Simulation summary

CdCuRbS2 in Cmme by r2SCAN+rVV10 → sulfur 3p occupation number per atom 5.1, mean energy of the filled sulfur 3p states measured from the valence band edge -2.46 eV
GaY2CaO in P4/mmm by r2SCAN → electronic density of states at the Fermi level N(EF) 0.37 per eV per atom
NiGaSi in P4/nmm by r2SCAN → average Bader volume of Ni 14.0 Å3, average Bader volume of Ga 14.3 Å3, average Bader volume of Si 13.1 Å3
Ga6Mn5 in C2/m by r2SCAN → nearest-neighbour bond length d(Mn–Ga) 2.61 Å
IrAsS4 in C2/m by r2SCAN+rVV10 → mean energy of the filled sulfur 3p states measured from the valence band edge -3.43 eV
Zr3Ni2Zn9 in Immm by r2SCAN → bare conduction-electron plasma energy Ep 3.27 eV, minimum Drude plasma frequency over polarization directions 2.22 eV, lowest plasmon energy 14.97 eV, −ε1/ε2 at 633 nm 0.12, αs (opaque sample) 40 %, luminous transmittance T_lum for a 10 nm thin film 28 %
C15H12BrFN2O4 in P1 by r2SCAN+rVV10 → B/G 2.26, compressional wave velocity 3.38 km/s, vt 1.78 km/s, average sound velocity 1.99 km/s, θ_Debye 274 K, κL,min 0.83 W/mK
InPtCa4 in C2/c by r2SCAN → average Bader volume of Ca 18.2 Å3, average Bader volume of Pt 39.5 Å3, average Bader volume of In 67.9 Å3
Pt4Pd3Ta2 in C2/m by r2SCAN → average Bader charge of Ta 1.76 e, average Bader charge of Pd -0.29 e, average Bader charge of Pt -0.66 e
InNi2Nd2 in P4/mbm by r2SCAN → C11 107 GPa, C12 59.4 GPa, C13 63.2 GPa, C33 105 GPa, C44 44.1 GPa, C66 39.9 GPa
MoW6 in R-3 by r2SCAN → DOS(EF) (with SOC) 0.38 per eV per atom
Cu2HfIn in P63/mmc by r2SCAN → indium 5p occupation number per atom 2.7, centre of gravity of the occupied In 5p states with respect to the Fermi energy -3.19 eV